Computed values

formula  symmetry  case  method  remark  result
Sc4Ag4Al3Ga  Imm2  -  DFT (PBEsol)  -  transverse speed of sound in a polycrystal 2.974 km/s; elastic Debye temperature 374.5 K
As2CaNi2  I4/mmm, no. 139  cell parameters taken from CaRu2As2  HSE06 hybrid DFT  -  density of states within about 0.2 eV of the Fermi level 0.372 states/eV per atom
ScGeSbTe4  R3m  +3% biaxial strain in the (0001) plane  optB86b-vdW  doubtful: the gap is so narrow that the bands may be crossed or inverted  calculated smallest direct gap 0.322 eV
ordered Al1.5Ga0.5SbBi  Fmm2, no. 42  -3% uniaxial deformation along [010]  CAM-B3LYP+SOC  -  lowest optical phonon at the zone centre (negative if imaginary) 64.72 cm⁻¹
CuO3Si  Pmma, no. 51  -1.5% uniaxial deformation along [010]  PET-OMat-S+D3(BJ) (machine-learned potential)  not the ground state; without LO-TO splitting  highest zone-center phonon 956 cm⁻¹
CCoMgNi2  P4/mmm, no. 123  -  PET-OMat-S (machine-learned potential)  -  elastic constant C44 69.62 GPa; Poisson's ratio (Hill average) 0.310; longitudinal speed of sound in a polycrystal 6.664 km/s; transverse speed of sound in a polycrystal 3.494 km/s; elastic Debye temperature 524.3 K
N2OSiTi  I4mm, no. 107  -  r2SCAN meta-GGA  -  formation energy -1.75 eV per atom
Hg2Sr  Cmmm, no. 65  -  DFT (PBEsol)  doubtful: the cell's symmetry or starting geometry may have kept it from a lower structure  density 9.814 g/cm³; mean distance to the nearest neighbour 3.069 Å; mean distance from Sr to its 14 nearest neighbours 3.516 Å
GaNiRuSc  F-43m, no. 216  -  PET-OMat-S (machine-learned potential)  -  shear modulus (Hill average) 67.55 GPa; Young's modulus (Hill average) 176.6 GPa; elastic constant C11 229.1 GPa; elastic constant C12 114.8 GPa; elastic constant C44 75.53 GPa; Poisson's ratio (Hill average) 0.307
InGaB2N4  I-42m  -  DFT (PBEsol)  -  hole mass (harmonic mean over directions) 0.466 m_e; shear modulus (Hill average) 139.2 GPa; Young's modulus (Hill average) 349.7 GPa; elastic constant C11 353.6 GPa; elastic constant C12 168.8 GPa
HIK2S  P2_1/m, no. 11  -  DFT (PBEsol)  -  electron effective mass 0.35 electron masses
AsBiIrLiO6  R3, no. 146  -  r2SCAN+rVV10  -  volume 12.0 Å³ per atom